Computed values

According to r2SCAN on r2SCAN+rVV10 geometries, a Br atom (bonded to Hf; one of 4 alike) of intact adsorbed HfBr4 on non-crystalline SiO2 carrying 4.1 Si-CH3 terminations per nm² of surface (coverage 0.69 per nm²) (remark: one small patch, and a learned potential made the glass) has a Bader atomic charge q(Br) in the electronic ground state of -0.61 e, a QTAIM charge of Br in the presence of the core hole, including the hole's charge of 0.09 e, a gain in QTAIM electron population of the adsorbate due to the core hole (exaggerates the charge transfer) of 0.09 and an initial-state ΔBE(Br 3d5/2) range across like atoms (max − min) of 0.46 eV.
At the r2SCAN on r2SCAN+rVV10 geometries level, a Br atom (in BrSi; bonded to Si) of reacted SiBr4 (split into BrSi (on Rh) and 3 × Br (on Rh)) on Rh(111) (clean surface) (coverage 1.01 per nm²) (remark: other products may be lower) shows a Bader atomic charge q(Br) in the electronic ground state of -0.66 e, a QTAIM charge of Br in the presence of the core hole, including the hole's charge of -0.04 e and a gain in QTAIM electron population of the adsorbate due to the core hole (exaggerates the charge transfer) of 0.97.
According to r2SCAN on r2SCAN+rVV10 geometries, a Br atom (bonded to Hf; accepting an H bond from O; one of 3 alike) of intact adsorbed HfBr4 on amorphous HfO2 with 6.7 OH per nm² (coverage 0.84 per nm²) (remark: one small patch, and a learned potential made the glass) has a Bader atomic charge q(Br) in the electronic ground state of -0.64 e, a QTAIM charge of Br in the presence of the core hole, including the hole's charge of 0.08 e, a gain in QTAIM electron population of the adsorbate due to the core hole (exaggerates the charge transfer) of 0.15 and an initial-state ΔBE(Br 3d5/2) range across like atoms (max − min) of 0.27 eV.